Simulation summary

Task: estimate the r2SCAN result for an O atom (bonded to 1 In, 1 Ga and 1 Zn; 2.96 Å from the defect) at an O vacancy (charge 0; the missing O was bonded to 2 In, 1 Ga and 1 Zn; nearest metals Ga at 1.4 Å, Zn at 1.6 Å, In at 2.5 Å, In at 2.9 Å and Ga at 3.1 Å) in low-density a-InGaZnO4 (ρ = 5.53 g/cm³) (remark: such values missed their lab check; a learned potential made the glass).
Answer: oxygen-17 quadrupolar coupling C_Q 5.59 MHz and EFG asymmetry parameter η 0.36

Task: estimate the ωB97M-V//r2SCAN+rVV10 result for N2O adsorbed on F-terminated Si(100)-(2×1) with one F per dimer atom (coverage 0.85 per nm², reacted: split into N2 (unbound) and O (on Si), 1 N-O bond opened) (remark: not checked against measurements; other products may be lower).
Answer: reactive adsorption energy relative to the gas-phase molecule (negative = exothermic) -5.97 eV

Task: estimate the r2SCAN + Landauer transport result for the aluminum-rich antiphase boundary in CsCl-type RuAl lying on (1 1 1) with a phase shift of 1/2[1 -1 1] (remark: this method missed its lab check on pure metals' clean boundaries).
Answer: areal resistance 1.35 fΩ m², average reflection probability R 65.2 % and conductance per area from the Landauer formula 0.4834 ×10¹⁵ S/m²

Task: estimate the r2SCAN+rVV10 result for w-Al0.67Sc0.33N with 12.5% Ti and 4.17% compensating vacancies on the cation sublattice (stress-free, one quasi-random Al24Sc16Ti6N48 cell, uniform polarization reversal through the layered hexagonal structure).
Answer: mean anion travel with respect to the cation sublattice 0.730 Å and path-averaged effective charge of an anion -3.12 e

Q: What does HSE06 give for Be on the C site (Be(C)) in 4H-silicon carbide (on the quasi-cubic site of C, net spin 0 μB at charge +2 and 1 μB at charge +1, in a metastable form at charge +1) (remark: it has rearranged away from the named sites; one charge is never the lowest (negative U); from an extrapolated curve; such barriers missed their lab check, and real ones can be far lower)?
A: The classical barrier for electron capture at charge state +2 (configuration-coordinate diagram) is 1.08 eV.

Q: What does r2SCAN give for the F-Zr pair (F(i)–Zr(Si)) in α-quartz silicon dioxide (charge -1) (remark: such values missed their lab check)?
A: The O 1s binding energy shift from the defect-free crystal in the initial-state approximation, for one atom 2.1 Å from the defect centre (lower value of 2 site types at this distance) is -2.05 eV, the O 1s BE shift vs. defect-free bulk in the initial-state approximation (single atom 2.1 Å from the defect centre, higher-valued of 2 environments at this distance) is -1.93 eV, the defect-induced change in the 1s binding energy of one oxygen atom 2.4 Å from the center of the defect (initial-state model, relative to the perfect crystal) is -1.43 eV, the defect-induced change in the 2p binding energy of one silicon atom 2.8 Å from the center of the defect (initial-state model, relative to the perfect crystal) is -1.20 eV, the O 1s binding energy shift from the defect-free crystal in the initial-state approximation, for one atom 3.0 Å from the defect centre (lower value of 2 site types at this distance) is -1.95 eV and the O 1s BE shift vs. defect-free bulk in the initial-state approximation (single atom 3.0 Å from the defect centre, higher-valued of 2 environments at this distance) is -0.99 eV.

Q: What does HSE06-D3(BJ)//r2SCAN+rVV10 give for the reaction Cu* + Hacnac(g) → Cu(acnac)* + H* (on O) (acnac = 4-iminopent-2-en-2-olate) at a top Cu atom (originally bonded to 1 O) on clean (111) surface of Cu2O (1.24 nm² cell) (remark: not checked against measurements; its electronic state is in doubt)?
A: The reaction energy of the ligand's uptake is -0.72 eV.

Q: What does ωB97M-V/SMD//B3LYP-D4 with 12 explicit outer waters give for the aqueous half-reaction [MoOF5]²⁻ + H⁺ + e⁻ ⇌ [MoF5(OH)]²⁻ (remark: the method's mean absolute error on like measurements is 0.19 V)?
A: The standard reduction potential vs. SHE is -0.16 V.

Task: estimate the r2SCAN result for an ordered alloy with Sc substituting for 1 of 2 Al atoms in aluminum nitride (space group P63mc, #186) (wurtzite structure, neutral AlScN2 cell of symmetry P3m1, Sc fills whole (0001) planes, in shear on (10-10) along [-12-10], other stresses relaxed) (remark: not checked against measurements; earlier instabilities weren't tested).
Answer: ideal shear strength (first maximum of the true stress) 8.36 GPa, engineering shear strain γm corresponding to the stress maximum 16.5 % and relative change in theoretical shear strength compared with the undoped material -58.0 %

Q: What does harmonic transition-state theory on r2SCAN+rVV10//rev-vdW-DF2 give for the reaction Ta(CH3O)3* → Ta(CH3O)2* + CH3O* on Al-terminated Al3Ta(110) (remark: the same calculation in rev-vdW-DF2 missed its lab check on barriers)?
A: The log10 kf(200 °C) in s⁻¹ is 4.3, the log10 kf(300 °C) in s⁻¹ is 5.9, the log10 kf(400 °C) in s⁻¹ is 7.0 and the log10 of the reverse rate constant in s⁻¹ at 300 °C, per site at unit coverages is 8.4.

Task: estimate the scalar-relativistic Hartree-Fock result for an isolated Ca⁰–Cs⁰ atom pair (lowest electronic state found, relative to the separate atoms) (remark: not checked against measurements).
Answer: potential energy of interaction with the atoms 1.2 Å apart 101.8 eV, potential energy of interaction with the atoms 1.3 Å apart 74.52 eV, potential energy of interaction with the atoms 1.4 Å apart 55.27 eV, potential energy of interaction with the atoms 1.5 Å apart 41.36 eV, potential energy of interaction with the atoms 1.6 Å apart 31.01 eV and potential energy of interaction with the atoms 1.8 Å apart 17.90 eV

Q: What does ωB97M-V//ωB97X-D3(BJ) give for the gas-phase dissociation HfMeCl3⁺ → HfMeCl2 + Cl⁺ (remark: not checked against measurements)?
A: The dissociation energy D_0 is 8.59 eV.

Q: What does PBE0-D3(BJ)//ωB97X-D3(BJ) give for the gas-phase dissociative ionization e⁻ + Ga(NEtMe)2 → Ga(NEtMe)⁺ + NEtMe + 2 e⁻ (remark: not checked against measurements)?
A: The Eth (thermochemical, 0 K) is 8.18 eV.

Q: What does RPBE on rescaled r2SCAN geometries give for a free-standing wire, 0.8 nm across and running along [010], of orthorhombic nickel monosilicide (space group Pnma, #62) (14 atoms per repeat, as Ni7Si7) (remark: partly reconstructed from the ideal cut; functionals differ widely on its moments; its moments gain little, and may vanish with more k-points)?
A: The largest local magnetic moment on any atom is 0.00 μ_B.

Q: What does rev-vdW-DF2 give for SiHF2 adsorbed on Ni-terminated δ-Ni2Si(100) (axes b < a < c)?
A: The q_Bader(ads) is 0.06 e, the work-function difference between the surface with and without the adsorbate, one adsorbate per 1.05 nm² is 0.45 eV and the highest harmonic vibrational frequency of the adsorbate is 1596 1/cm.

Q: What does optB88-vdW//rev-vdW-DF2 give for CH3CCHCCH2(ads) on CoSi2(110) with Co/Si termination (remark: the same calculation in rev-vdW-DF2 missed its lab check)?
A: The E_f (vs. CH4(g), H2(g)) is 4.00 eV.

Q: What does r2SCAN with a full core hole give for an O atom (neighbours Zn at 2.05 Å (which has 4 O), Zn at 2.05 Å (4 O), Zn at 2.13 Å (3 O), In at 2.16 Å (5 O); 1.91 Å from the defect) at an O vacancy (charge 0; the missing O was bonded to 1 In and 3 Zn; nearest metals Zn at 1.4 Å, Zn at 1.8 Å, In at 2.0 Å, Zn at 2.5 Å and Zn at 3.1 Å) in amorphous In-Zn oxide (In:Zn = 1:3) (1 eV broadening, energy scale calibrated to ZnO's measured peak) (remark: such values missed their lab check; a learned potential made the glass; the structure isn't a minimum in HSE06)?
A: The photon energy at which the O K-edge absorption cross section first reaches 0.25 Mb is 531.05 eV, the O K-edge XAS centroid (528–548 eV) is 538.23 eV, the 1st peak energy in O K-XANES (of 2 peaks) is 535.1 eV and the photon energy of O K-edge absorption peak 2 of 2 is 546.2 eV.

Task: estimate the r2SCAN+rVV10 result for trichloro(cyclopentadienyl)hafnium adsorbed on hydroxylated monoclinic ZrO2(-111), with 4.5 bridging OH per nm² (1.33 nm² cell) (remark: not checked against measurements; includes a rearrangement of the surface).
Answer: adsorption energy for molecular (undissociated) adsorption, negative if favorable -2.94 eV

Task: estimate the r2SCAN+rVV10 result for the reaction [C4H9S]* + HfI4 → I* + [C4H9S]HfI3 at a full inhibitor layer of butanethiol (bound by BuSH → C4H9S* + ½ H2; 6.1 per nm²) on bare Cu(111) surface (1.48 nm² cell) (remark: a surface atom is drawn up, over an unknown barrier; an inhibitor lifts off the surface, over an unknown barrier; includes a rearrangement of the surface).
Answer: d(Hf–S) of the reacting pair at the TS 2.39 Å, d(Hf–I) of the reacting pair at the TS 3.63 Å and d(I–Cu) of the reacting pair at the TS 2.76 Å

Q: What does CCSD(T)//ωB97X-D3(BJ) give for dissociative electron capture by CF3OCH3 in the gas phase giving CF3O + CH3⁻ (parent molecule: methyl trifluoromethyl ether) (remark: not checked against measurements)?
A: The Eth (thermochemical, 0 K) is 4.07 eV.

Q: What does r2SCAN+rVV10 give for magnesium- and tantalum-codoped wurtzite AlN, with 25% and 12.5% of cation sites occupied, respectively ((0001) film at +1% biaxial strain, one quasi-random Al30Mg12Ta6N48 cell) (remark: not checked against measurements)?
A: The a lattice parameter is 3.250 Å and the unit-cell edge c is 4.999 Å.

Q: What does LAK on r2SCAN geometries give for an In atom (bonded to 5 O; 3.02 Å from the defect) at interstitial H (charge -1; as H on metal; nearest metals In at 1.8 Å, In at 2.0 Å, Ga at 2.8 Å, In at 3.0 Å and In at 3.6 Å) in amorphous indium gallium oxide with an atomic In:Ga ratio of 1:2 (remark: such values missed their lab check, which had only other elements; a learned potential made the glass; usually not the lowest form at this charge; includes a lasting rearrangement of the glass)?
A: The ¹¹⁵In NQCC (C_Q) is 157 MHz.

Q: What does PBE0-D3(BJ)/SMD//B3LYP-D4 with 12 explicit outer waters give for the aqueous equilibrium [Ru(H2O)6]³⁺ + C2H3N3 ⇌ [Ru(C2H3N3)(H2O)5]³⁺ + H2O (ligand, in any protonation state: 1,2,3-triazole) (remark: the same calculation in ωB97M-V/SMD missed its lab check; the method's mean absolute error on like measurements is 2.2 log units)?
A: The decadic logarithm of the complexation constant at 25 °C is 7.6.

Q: What does PBE0-D3(BJ)//ωB97X-D3(BJ) give for the electron-attachment-induced fragmentation of vapor-phase MoF2(NH2) into MoF(NH2)⁻ and neutral F (remark: not checked against measurements; a ground state's spin is unsure)?
A: The Eth (thermochemical, 0 K) is 4.85 eV.

Q: What does transition-state theory on r2SCAN+rVV10 give for the reaction Hf(NO3)4 → HfN4O12* (with its ring open) at a full inhibitor layer of aniline (bound by aniline → C6H6N* + ½ H2; 1.9 per nm²) on bare Ru(0001) surface (1.57 nm² cell, gas at 10 Pa) (remark: not checked against measurements; from a constrained structure, not a true saddle; with estimated vibrations)?
A: The activation energy for reaction out of the adsorbed state from the Arrhenius equation at 250 °C is 0.05 eV, the log10 of the forward prefactor in s⁻¹ at 250 °C, with the adsorbed state as the initial state is 13.1, the log10(k/s⁻¹) from the adsorbed state at 250 °C is 12.7, the log10 of the reverse rate constant in s⁻¹ at 250 °C is -1.1 and the lg of the reactive collision probability at the surface at 250 °C is 0.0.

Q: What does RPBE + transition-state theory with r2SCAN vibrations give for cubic rhodium silicide (space group P213, #198) (0.2 at.% excess Si) (remark: the same calculation in r2SCAN missed its lab check on diffusion in compounds; a lower path may exist)?
A: The activation energy for net-transport (non-tracer) diffusion of whole formula units at 300 °C is 2.55 eV, the log10 D of whole formula units (D in cm²/s, net transport, not tracer) at 100 °C is -36.4, the log10 D of whole formula units (D in cm²/s, net transport, not tracer) at 300 °C is -24.4 and the log10 D of whole formula units (D in cm²/s, net transport, not tracer) at 400 °C is -21.0.

Task: estimate the PBE0-D3(BJ) on r2SCAN+rVV10 geometries result for the reaction Si-N + HF → Si-F + H-N of one molecule with one Si-N bond in SiN:H (amorphous, H content 20 at.%, model Si44N62H26) (at one 1.79 Å bond picked for a low transition state, with the attacked Si bonded to 1 H and 3 N, and the leaving N to 1 H and 2 Si at angles of 109° and 136° to the bond) (remark: the glass is a bond-switching model).
Answer: computed supercell bandgap at the Γ point prior to insertion of the molecule 6.19 eV

Q: What does r2SCAN give for Au on the Zn site (Au(Zn)) in zincite (zinc(II) oxide) (charge +1) (remark: such values missed their lab check)?
A: The average change in oxygen 1s binding energy from its perfect-crystal value for 2 atoms 2.0 Å from the defect center (initial-state approximation) is 0.90 eV, the O 1s binding energy shift from the defect-free crystal in the initial-state approximation, for one atom 2.1 Å from the defect centre (lower value of 2 site types at this distance) is 1.21 eV, the O 1s BE shift vs. defect-free bulk in the initial-state approximation (single atom 2.1 Å from the defect centre, higher-valued of 2 environments at this distance) is 1.29 eV, the defect-induced change in the 1s binding energy of one oxygen atom 2.5 Å from the center of the defect (initial-state model, relative to the perfect crystal) is -0.58 eV and the defect-induced change in the 1s binding energy of one oxygen atom 3.3 Å from the center of the defect (initial-state model, relative to the perfect crystal) is 0.44 eV.

Q: What does r2SCAN+rVV10 give for a single Ni atom adsorbed on a suspended 2H-MoTe2 monolayer (remark: the same atoms are lower as another defect; not checked against measurements)?
A: The binding energy of the free neutral atom to the sheet (positive if bound) is 2.94 eV.

Task: estimate the r2SCAN+rVV10 result for a fully strained (unrelaxed in-plane) epitaxial Ag layer on Ir(111).
Answer: ε∥ vs. own fcc (111) (+ tensile, − compressive) -6.0 %

Task: estimate the r2SCAN+rVV10 result for a loss peak (mostly the Ge-H stretch of GeH bonded to three Ge) in the infrared difference spectrum (after less before, reacting groups only, field normal to the surface, 20 cm-1 line width) of the step AsH3(g) → AsH2* + H* (at two bonded surface atoms (bare Ge and bare Ge)) on otherwise H-covered Ge(110) (1.4 nm² cell) (remark: the product may have lower forms).
Answer: harmonic vibrational frequency 2019 1/cm

Task: estimate the ωB97M-V//r2SCAN+rVV10 result for the reaction PH3(g) → PH2* + H* (dissociative adsorption) at the two atoms of one dimer (bare As and bare As) on bare GaAs(001)-β2(2×4) (the dimer is a top one, 2.55 nm² cell) (remark: r2SCAN+rVV10 missed its lab check on barriers).
Answer: barrier height referenced to the adsorbed state 1.82 eV, ETS relative to separated reactants 1.06 eV and reverse barrier from an intermediate 1.49 eV